trigonal Hf2S2TeSe (space group P3m1), -1.2% biaxial strain in the (0001) plane; PBE+D3(BJ); out-of-plane strain ε⊥ for the (0001) orientation 0.536 %
rhombohedral Hf2PtNiSn2 intermetallic (space group R3m), +0.75% biaxial strain in the (0001) plane; DFT (PBEsol); out-of-plane strain ε⊥ for the (0001) orientation -0.543 %